Calculated properties

cubic La3ScCo4Te4 [P-43m] by PBEsol (remark: doubtful: it includes the strain energy of another functional's geometry) -> ΔH_mix relative to ScCoTe (F-43m) and LaCoTe (F-43m) 45.58 meV atom⁻¹